DFT results

1. beta-tungsten monocarbide: PBEsol calculated band gap 0.00 eV; vs experiment: band gap 0 eV (cubic, a metal, no gap)